Computed values

ZrGeO4 (I41/a) by r²SCAN+rVV10 → shear modulus G 100 GPa, elastic modulus (E) 262 GPa
orthorhombic GdPdGa2 (Cmcm, No. 63) by r2SCAN → shear modulus G 50 GPa, elastic modulus (E) 130 GPa
orthorhombic VMoB2 (Amm2, No. 38) by r2SCAN → shear modulus G 224 GPa, elastic modulus (E) 542 GPa
orthorhombic LuSc2O3Cl3 (Pmmn, No. 59) by r²SCAN+rVV10 → shear modulus G 25 GPa, elastic modulus (E) 62 GPa